First-principles data

DFT-r2SCAN gives MgTaCoRu (space group No. 216) a bulk modulus B0 of 178 GPa.